Simulation summary

- P42/n Nb3Si(100) on Pm-3m Sr3BiN(100): r2SCAN+rVV10 with HSE06 band edges (remark: this method failed a lab check: a barrier's change between two metals on one substrate) Schottky barrier height for electrons 0.363 eV
- tetragonal Mo2B (001) contact to cubic CaS (100): r2SCAN+rVV10 with HSE06 band edges (remark: this method failed a lab check: a barrier's change between two metals on one substrate) Schottky barrier height for electrons 0.263 eV, Schottky barrier height for holes 3.13 eV